DFT results

PBEsol predicts that ordered Sn0.25Si0.25Ge0.5 (Fmm2) ((010)-plane biaxial strain: +3%) has a volume of 26.9 Å³ per atom.
PET-OMat-S (machine-learned potential) predicts that B4MoY (P6/mmm) has a shear modulus (Hill average) of 182.8 GPa, a Young's modulus (Hill average) of 432.5 GPa, an elastic constant C11 of 485.0 GPa, an elastic constant C12 of 60.77 GPa, an elastic constant C13 of 153.7 GPa and an elastic constant C33 of 344.9 GPa.
vdW-DF2 gives BiOSbSe2 (Cmc21) (remark: doubtful: it relaxed to a cell whose proportions differ from the given one's by over 8%) a mean electron effective mass of 0.28 electron masses.
PBEsol gives MoWSi2C4 (P3m1) a volume of 11.4 Å³ per atom.
r²SCAN+D3(BJ)-ATM predicts that Na2ThBr5Cl (Cm) has a volume of 32.6 Å³ per atom.
vdW-DF predicts that IO6PtRb (P312) ((11-20)-plane biaxial strain: -1.6%) has a volume of 17.8 Å³ per atom.
r2SCAN predicts that AgH6IrKRb (F-43m) has a volume of 13.7 Å³ per atom.
optB88-vdW gives TiPt2S2Se4 (P3m1) (-1.5% biaxial strain in the (0001) plane) a density of states within about 0.2 eV of the Fermi level of 0.220 states/eV per atom.
PBEsol gives CaMgSe2 (R-3m) a volume of 22.7 Å³ per atom.
r2SCAN predicts that Fe7Ga (I4/mmm) ((110)-plane biaxial strain: +3%) has a lowest optical phonon at the zone centre (negative if imaginary) of 145.2 cm⁻¹.
r2SCAN predicts that BIn3P4 (P-4m2) has a volume of 21.8 Å³ per atom.
HSE06 gives γ-Si3N4 (Fd-3m) (+2% biaxial strain in the (111) plane) a calculated band gap of 4.27 eV. As measured, unstrained Si3N4 (c (cubic), Fd-3m) has a band gap of 4.8 eV.
MACE-MPA-0 (machine-learned potential) predicts that ordered Zn0.75Hg0.25S0.75Se0.25 (Amm2) has a bulk modulus of 62 GPa.
evGW@r²SCAN gives ordered Mg0.75Zn0.25O (Cmmm) (+2% equibiaxial strain in (001), other strain components zero) a calculated smallest direct gap of 6.589 eV.
PBEsol gives ordered Hg0.8Zn0.2Se (R3m) a bulk modulus of 53 GPa.
LDA gives ordered K0.5Rb1.5PtH2 (P-4m2) a formation energy of -0.33 eV per atom.